Within r²SCAN+rVV10, a 2-atom Ir cluster on TiN(111) terminated by a complete NH layer at the positions of the next N layer (remark: an idealized termination; this method missed its lab check; reactions weren't searched for, so a lower one may exist) is found to have an energy of the configuration with broken surface bonds relative to the lowest-energy intact one of -2.83 eV. Within r²SCAN+rVV10, a 4-atom Fe cluster on monolayer 1T-HfS2 (remark: this method missed its lab check; reactions weren't searched for, so a lower one may exist) is found to have an energy of the configuration with broken surface bonds relative to the lowest-energy intact one of -0.01 eV. Within PBEsol, W_4 on θ-TaN(0001) terminated by 1 ML NH at the next N sites (remark: an idealized termination; the same calculation in r2SCAN+rVV10 missed its lab check; reactions weren't searched for, so a lower one may exist) is found to have an energy of the configuration with broken surface bonds relative to the lowest-energy intact one of -6.56 eV. the Nb_6 cluster on a 1T-PtSe2 monolayer was studied in r²SCAN+rVV10 (remark: this method missed its lab check; reactions weren't searched for, so a lower one may exist), where its energy of the configuration with broken surface bonds relative to the lowest-energy intact one equals -12.97 eV.